Calculated properties

[HSE06 on r2SCAN geometries] non-crystalline InGaZnO4, In atom (bonded to 5 O; 3.52 Å from the defect) at an O vacancy holding one H (charge +1; as H on metal; the missing O was bonded to 1 In, 1 Ga and 1 Zn; nearest metals In at 1.9 Å, Ga at 2.3 Å, Zn at 2.4 Å, In at 2.8 Å and In at 3.4 Å) (remark: such values missed their lab check, which had only other elements; a learned potential made the glass): C_Q(¹¹⁵In) = -183 MHz